First-principles data

Calculations on hcp Sc with BEEF-vdW yield a net moment of 0.5 μB per atom. Calculations on pyrite-type CoSe2 with BLYP yield a net moment of 0.3 μB per atom.